the gas-phase reaction ZnH(NMe2) → ZnH2 + MeN=CH2; transition-state theory on CCSD(T)//PBE0-D3(BJ) (remark: not checked against measurements); log10 of the high-pressure-limit rate constant in s⁻¹ at 200 °C: -5.3; log10 of the high-pressure-limit rate constant in s⁻¹ at 300 °C: -2.0; log10 of the high-pressure-limit rate constant in s⁻¹ at 400 °C: 0.4
the gas-phase reaction AlH2(NHMe) → AlH3 + HN=CH2; transition-state theory on PBE0-D3(BJ) (remark: not checked against measurements; the saddle lies below the separated products); log10 of the high-pressure-limit rate constant in s⁻¹ at 200 °C: -6.5; log10 of the high-pressure-limit rate constant in s⁻¹ at 300 °C: -2.4; log10 of the high-pressure-limit rate constant in s⁻¹ at 400 °C: 0.5
the gas-phase reaction TaF4(NEtMe) → TaF4(NHMe) + C2H4; transition-state theory on CCSD(T)//PBE0-D3(BJ) (remark: not checked against measurements); log10 of the high-pressure-limit rate constant in s⁻¹ at 200 °C: -19.0; log10 of the high-pressure-limit rate constant in s⁻¹ at 300 °C: -13.3; log10 of the high-pressure-limit rate constant in s⁻¹ at 400 °C: -9.2
the gas-phase reaction SeH(OMe) → SeH2 + HCHO; transition-state theory on ωB97M-V (remark: not checked against measurements); log10 of the high-pressure-limit rate constant in s⁻¹ at 200 °C: -17.3; log10 of the high-pressure-limit rate constant in s⁻¹ at 300 °C: -12.1; log10 of the high-pressure-limit rate constant in s⁻¹ at 400 °C: -8.4
the gas-phase reaction SiH3(NiPr2) → SiH3(NHiPr) + propene; transition-state theory on PBE0-D3(BJ) (remark: not checked against measurements); log10 of the high-pressure-limit rate constant in s⁻¹ at 200 °C: -17.8; log10 of the high-pressure-limit rate constant in s⁻¹ at 300 °C: -12.3; log10 of the high-pressure-limit rate constant in s⁻¹ at 400 °C: -8.5
gas-phase reaction Te(OtBu)2 → Te(OH)(OtBu) + Me2C=CH2; transition-state theory on ωB97M(2)//PBE0-D3(BJ) (remark: not checked against measurements); log10 of the high-pressure-limit rate constant in s⁻¹ at 200 °C: -10.7; log10 of the high-pressure-limit rate constant in s⁻¹ at 300 °C: -6.3; log10 of the high-pressure-limit rate constant in s⁻¹ at 400 °C: -3.3